r²SCAN gives the (311) facet of copper (Cu) (7.5-Å-thick slab) (remark: doubtful: it includes the strain energy of another functional's geometry) a surface energy γ of 1.86 J/m2. In the lab, Cu (Fm-3m) shows a mean surface energy of 1.65 J/m² (solid-vapor).
SevenNet-l3i5 (machine-learned potential) gives the (010) facet of orthorhombic chromium manganese arsenide (CrMnAs2) in Pmc21, #26 (18.2-Å-thick slab) a surface energy γ of 1.63 J/m2.
GGA-PBE predicts that the (11-20) surface of CdSnPSb in R3m (4.4 Å film) has a surface energy γ of 0.36 J/m2.
LDA predicts that the (11-20) facet of rhombohedral yttrium orthoaluminate (YAlO3) in R-3c, #167 (10.6-Å-thick slab) (remark: doubtful: it includes the strain energy of another functional's geometry) has a surface energy γ of 1.77 J/m2.
PW91 gives a (001)-oriented orthorhombic Ni-Al compound NiAl2 surface in Immm, #71 (16.0-Å-thick slab) (remark: doubtful: it includes the strain energy of another functional's geometry) a surface energy γ of 1.54 J/m2.
rSCAN gives the (11-20) facet of trigonal strontium magnesium nitride (SrMg2N2) in P-3m1, #164 (7.3-Å-thick slab) (remark: doubtful: it includes the strain energy of another functional's geometry) a surface energy γ of 1.43 J/m2.
GGA-PBEsol gives a (10-10)-oriented rhombohedral Ti2CN surface in R-3m, #166 (5.2-Å-thick slab) a surface energy γ of 3.90 J/m2.
GGA-PBE predicts that the (110) surface of zinc-blende CdTe in F-43m (11.7 Å film) has a surface energy γ of 0.21 J/m2.